Computed values

Tl3In5Te4 (P3m1) | DFT-PBEsol | N(E) within ~0.4 eV of EF 0.238 states/eV per atom | ΔH_mix relative to In2Te (P-3m1) and Tl2Te (P-3m1) 6.890 meV per atom
orthorhombic Zr2Zn3(100) (Fdd2), 9.3 Å thick layer | optPBE-vdW | work function φ 3.91 eV